DFT results

Within HSE06, Co(Hf) in monoclinic hafnium dioxide in P21/c, No. 14 (net magnetization 4 μB (q = -1), 3 μB (q = -2)) (remark: such values missed their lab check) is found to have an emission linewidth at 0 K for electron capture by the -1 charge state of 0.55 eV.
Within HISS, Fe(i) in 4H-carborundum (N↑ − N↓ equivalent to 2 μB at q = +2 and 3 μB at q = +1, higher-lying local minimum at q = +2) (remark: a lower electronic state was found; such values missed their lab check) is found to have an emission linewidth at 0 K for electron capture by the +2 charge state of 0.41 eV.